We ran rev-vdW-DF2//r2SCAN+rVV10 on the reaction Hf(NMe2)4 → C8H23HfN4* + H* (by C-H scission; Hf(NMe2)4 = tetrakis(dimethylamido)hafnium) at a full inhibitor layer of butylamine (bound by BuNH2 → C4H10N* + ½ H2; 6.1 per nm²) on bare Cu(111) (1.48 nm² cell) (remark: not checked against measurements; a surface atom is drawn up, over an unknown barrier; from a constrained structure, not a true saddle) and found that its ΔETS (vs. separated reactants) is 4.04 eV and its reaction barrier from the adsorbed state is 4.45 eV. When a free-standing (110) film of 4 cation layers cut from rutile (P42/mnm) GeO2 (at +2% biaxial strain, bare) is calculated with one-shot HSE06 on r2SCAN+rVV10 orbitals and geometries (remark: not checked against measurements), the γ_surf (mean of both faces, relative to the equally strained crystal) is 1.05 J/m^2, the energy relative to the bulk rutile (P42/mnm) phase without strain is 359.7 meV per cation and the energy of the equally strained crystal that it was cut from relative to the bulk rutile (P42/mnm) phase without strain is 55.0 meV per cation. We ran r2SCAN+rVV10 on the rearranged bare (010) surface of β-Ga2O3 after chlorine replaces 5.1 oxygen atoms per square nanometer in a ratio of 2 Cl to one O (1.37 nm² cell) (remark: a rebuilt layer, which a real surface needn't reach; from a provisional projection) and found that its initial-state average ICOHP of the back bonds to O left unbroken, for surface Ga that gains 1 added Cl neighbours is -4.98 eV and its average Ga-O back-bond ICOHP after surface modification (unbroken bonds, surface Ga with 1 added Cl) is -5.33 eV. When RuO4 adsorbed on a full inhibitor layer of (dimethylamino)trimethylsilane (bound by SiMe3(NMe2) → SiC5H14N* + ½ H2; 1.9 per nm²), less one molecule per cell, on clean Ru(0001) (1.57 nm² cell) is calculated with rev-vdW-DF2//r2SCAN+rVV10 (remark: not checked against measurements), the non-dissociative adsorption energy (negative if bound) is -3.70 eV. When the reaction O-H* + HfCl4 → O-HfCl3* + HCl at a full inhibitor layer of butanethiol (bound by BuSH + OH* → C4H9S* + H2O; 3.3 per nm²), less one molecule per cell, on a-HfO2 with a surface OH coverage of 6.7 per nm² (1.19 nm² cell, gas at 10 Pa) is calculated with transition-state theory on optB88-vdW//r2SCAN+rVV10 (remark: not checked against measurements; one patch of a glass that a learned potential made; the separated products may be too high; with estimated vibrations), the Arrhenius activation energy for product desorption into the gas phase at 250 °C is 0.39 eV and the lg(k_des/s⁻¹) for gaseous product desorption, T = 250 °C is 10.5. We ran B2GP-PLYP-D3(BJ)//ωB97X-D3(BJ) on the dissociative attachment process e + SnH2(CF3) → H⁻ + SnH(CF3) in the gas phase (remark: not checked against measurements) and found that its thermodynamic threshold energy at 0 K is 1.27 eV. When O_As in GaAs (charge +1, atom: As with 4 Ga at 2.39 to 2.48 Å, 4.5 Å from the defect) is calculated with PBEsol ΔSCF on r2SCAN geometries (remark: such values missed their lab check; one k-point can split like atoms by about 0.3 eV), the As 3d BE shift vs. pristine crystal is 0.34 eV. We ran a collision-limit estimate on r2SCAN-D4//PBE0-D3(BJ) with Lindemann falloff on the gas-phase reaction Mo(PF3)6 → Mo(PF3)5 + PF3 (remark: not checked against measurements) and found that its log10(k_max / s⁻¹) at 300 °C in 100 Pa N2, with k_max an upper bound on the rate constant is 4.3. We ran rev-vdW-DF2 on additional Si adatom on Rh(211) already carrying 20.6 Si atoms/nm² (1.07 nm² cell) (remark: the surface itself rearranges; the layer rearranges into a lower form than its reference; an adsorbed state may be short-lived; the layer has a lower arrangement that the search missed) and found that its shortest Si(adsorbate)–Si(surface) bond length is 2.35 angstrom. We ran dielectric-dependent range-separated hybrid r2SCAN on interstitial Pt inside the layer in free-standing monolayer 2H-WSe2 and found that its equilibrium charge state at midgap is 0.00 e, its q_max (stable charge states) is 1 e and its most negative stable charge state is -1 e. When Sr dopant on the Hf site at the 180° (100) domain wall in orthorhombic Pca2_1 HfO2 (with the tetragonal pattern kept and the polar layers in register, charge -2, defect at (0, 0, 0) of the non-polar parent's cell, one defect per 51 Å² of wall) is calculated with r2SCAN+rVV10 (remark: not checked against measurements; uncorrected for its images' field, which can attract the wall), the energy difference between the two domains (absolute value) is 0.009 eV. When a shorted capacitor of tetragonal (P4mm) BaTiO3 (001) between SrO-ended SrRuO3(001) electrodes (17 cation planes thick, ending in TiO2, cubic perovskite SrRuO3 strained to fit the film, abrupt single-domain model, with Al in place of all the outermost cations at its top interface, polarized toward the top interface, at the interface that the polarization points toward) is calculated with r2SCAN+rVV10 (remark: not checked against measurements), the Al(film)–O(electrode) contacts per unit interface area is 6.4 per nm², the length of the shortest contact between aluminum in the film and oxygen in the electrode is 1.92 angstrom, the average Al(film)–O(electrode) contact distance is 1.92 angstrom, the O(film)–Sr(electrode) contacts per unit interface area is 25.4 per nm², the length of the shortest contact between oxygen in the film and strontium in the electrode is 2.58 angstrom and the average O(film)–Sr(electrode) contact distance is 2.58 angstrom. When polar orthorhombic (Pca21) Hf0.5Zr0.5O2 with Er on 6.25% of the cation sites and compensating vacancies on 1.56% of the O sites (stress-free, one quasi-random Hf15Zr15Er2O63 cell, uniform polarization reversal with the polar and spacer layers swapping roles) is calculated with PBEsol (remark: not checked against measurements), the energy barrier to polarisation reversal, ΔEb is 46.6 meV per formula unit, the energy of the switched state relative to the initial state, with the dopant sites unchanged is 16.0 meV per formula unit and the Ps along c (ΔP/2) is 49.3 μC cm⁻². We ran B3LYP-D4/C-PCM on the first transition state in the aqueous cleavage of the Hf-N bond of Hf(OH)3-NHHf(OH)3 (a cluster model of the oxidised surface of a nitride of Hf) by HF2⁻ (3 further explicit waters, etchant at 1 mol/L, a path on which the metal first binds the new group; at this point: Hf-F forms) and found that its r(Hf–N_leaving) is 2.248 angstrom, its imaginary frequency (absolute value) is 112 cm^-1, its bond-forming Hf–F distance is 3.026 angstrom and its angle between the incoming and leaving groups at the reaction center is 84 degrees. We ran HSE06 on an O vacancy near the interface of SiO2 on Si(110) (4.7 Å into the amorphous SiO2 from interface 2, at a site bonded to 2 Si) (remark: one site in one model) and found that its spin-only total magnetic moment of the supercell, charge state 0 is 0.00 μ_B and its nearest Si–Si spacing across the vacancy for q = 0 is 2.38 angstrom. We ran ωB97M-V/SMD//B3LYP-D4 with no outer waters on the aqueous [Ge(C2H3O2)(C2H4O2)(OH)3] complex (trigonal bipyramidal, singlet, ligand bound by 2 carboxyl O, protonated at carboxyl O; ligand, in any protonation state: acetate) and found that its HOMO energy is -10.673 eV, its E_LUMO (possibly a diffuse state) is 0.649 eV, its continuum solvation energy is -66.3 kJ mol⁻¹ and its μ is 7.13 D. We ran ωB97M-V without VV10//ωB97X-D3(BJ) on gaseous SF4Cl (name: chlorotetrafluorosulfur) and found that its molecular dipole moment is 0.23 D. When the gas-phase proton-transfer reaction SiH(CH3)3 + HCl → SiCl(CH3)3 + H2 is calculated with PW6B95-D3(BJ)//ωB97X-D3(BJ), the enthalpy of reaction at 298 K is -103.5 kJ mol⁻¹. We ran HSE06 on an unsaturated bond on a Ga atom bonded to three N atoms, close to the interface of SiO2 on the polar faces of Al0.25Ga0.75N (0.6 Å into the Al0.25Ga0.75N from interface 1, the metal face, (0001), of Al0.25Ga0.75N against SiO2, total charge +1, reaction: Ga-H + H on an anion → bare Ga + H2) (remark: one path at one site in one model; the reactants have a lower arrangement; not checked against measurements) and found that its ETS − EIS is 0.33 eV and its reaction energy is 0.11 eV. We ran HSE06 on the polar o-phase of HfO2 (space group Pca2_1) doped with Mo at 6.25% of cation sites and charge-balanced by vacancies on 3.12% of cation sites (stress-free, one quasi-random Hf29Mo2O64 cell) and found that its average low-frequency dielectric constant at constant strain is 24.1, its εaa(0) at fixed strain, a being the long axis is 20.4, its constant-strain static dielectric constant, b-axis component is 24.3 and its static relative permittivity εr along the polar c-axis at constant strain is 27.5. When shear displacement of 1/2[1-10] across the (111) slip plane in Si (No. 227) (in the shuffle set, under 3% tensile strain along the plane's normal, counting the work against that constant stress) is calculated with r2SCAN, the slip vector magnitude is 3.850 angstrom. We ran transition-state theory on ωB97M-V//r2SCAN+rVV10 on the reaction O-H* + Hf(OiPr)4 → O-Hf(OiPr)3* + iPrOH (Hf(OiPr)4 = tetraisopropoxohafnium) at a full inhibitor layer of (dimethylamino)trimethylsilane (bound by SiMe3(NMe2) + H* → SiC3H9* + C2H7N; 2.8 per nm²), less one molecule per cell, on amorphous SiO2 with 4.1 OH per nm² (1.45 nm² cell, gas at 10 Pa) (remark: not checked against measurements; from a constrained structure, not a true saddle; one patch of a glass that a learned potential made; the slab has a lower form; with estimated vibrations) and found that its log10 of the backward rate constant (s⁻¹) at 250 °C is 5.3 and its log10 of the probability of reaction per gas-surface collision at 250 °C is -0.9. We ran HSE06 on P21/c-phase Hf0.5Zr0.5O2 doped with scandium (6.25% of cations), with oxygen vacancies on 1.56% of oxygen sites for charge compensation and on another 3.12% without compensation (stress-free, one quasi-random Hf15Zr15Sc2O61 cell) (remark: not checked against measurements) and found that its shortest pseudocubic lattice parameter is 5.141 angstrom, its second-longest pseudocubic lattice parameter is 5.176 angstrom and its longest pseudocubic lattice constant is 5.299 angstrom. When an isolated pair of neutral S and Fe atoms (lowest electronic state found, classical scattering by the repulsive part of the potential, by centre-of-mass energy) is calculated with scalar-relativistic PBE0 (remark: not checked against measurements), the σm at 100 eV is 2.91 Å², the σm at 300 eV is 1.77 Å², the σm at 1000 eV is 0.901 Å² and the σm at 3000 eV is 0.419 Å².